Computed values

## CeAgSi2 [Cmcm], (001) surface, 6.2 Å film
PBEsol+SOC results
work function: 3.9 eV

## Ge3 Mg1 Sr1 [Cmcm], (110) surface plane, 8.5 Å film
HSE results
work function: 2.9 eV